Calculated properties

Calculations on Ti at an interstitial site (Ti_{i}) in β-Si3N4 (charge +2, spin 1, about S6 symmetry, nucleus: N with 3 Si at 1.73 to 1.75 Å, 3.25 Å from the atom with the most spin, mean of 6 alike) with HSE06 hybrid DFT yield a principal component of A(¹⁴N) with the smallest absolute value of 0.33 MHz, a nitrogen-14 hyperfine interaction tensor eigenvalue with the middle absolute value of 0.34 MHz, a principal ¹⁴N hyperfine coupling constant of largest magnitude of 1.29 MHz and a core spin-polarisation contribution to the ¹⁴N Fermi contact term of -0.15 MHz.
With HSE06 hybrid DFT, we obtain for a pair made of an Al substitutional on Ga and the Ga vacancy (Al_{Ga}–V_{Ga}) in wurtzite GaN (charge -2, spin 1/2, about C1 symmetry, nucleus: N with 4 Ga at 1.94 to 1.96 Å, 2.97 Å from the atom with the most spin) a principal component of A(¹⁴N) with the smallest absolute value of 2.86 MHz, a nitrogen-14 hyperfine interaction tensor eigenvalue with the middle absolute value of 2.87 MHz, a principal ¹⁴N hyperfine coupling constant of largest magnitude of 8.96 MHz and a core spin-polarisation contribution to the ¹⁴N Fermi contact term of -1.90 MHz.
With HSE06 hybrid DFT, we obtain for C at an interstitial site (C_{i}) in wurtzite AlN (charge +1, spin 1/2, about Cs symmetry, nucleus: N with 1 C at 1.24 Å and 2 Al at 1.91 Å, with the most spin) a principal component of A(¹⁴N) with the smallest absolute value of -11.1 MHz, a nitrogen-14 hyperfine interaction tensor eigenvalue with the middle absolute value of -11.9 MHz, a principal ¹⁴N hyperfine coupling constant of largest magnitude of 63.7 MHz and a core spin-polarisation contribution to the ¹⁴N Fermi contact term of -25.3 MHz.